With hybrid DFT (HSE06), we obtain for the (11-20) surface plane of ScCuOS [R-3m] (7.2-Å-thick slab) an ionization energy of 5.62 eV. Calculations on the (11-20) surface of Ga3Al2P4Sb [R3m] (5.9 Å film) with HISS yield an ionization energy of 5.71 eV.